Simulation summary

| compound | case | theory | remark | +2/+1 CTL relative to the In₀.₅Ga₀.₅As VBM [eV] | +1/0 CTL relative to the In₀.₅Ga₀.₅As VBM [eV] |
|---|---|---|---|---|---|
| Ga substituting for As near the interface of Al₂O₃ on In₀.₅Ga₀.₅As(110) | 0.7 Å into the In0.5Ga0.5As from interface 1, the upper (110) face of In0.5Ga0.5As against Al2O3, at a site bonded to 1 Al + 2 Ga + 1 In | HISS | one site in one model; includes a wider rearrangement of the stack; the same calculation in HSE06 missed its lab check | 0.07 | 0.11 |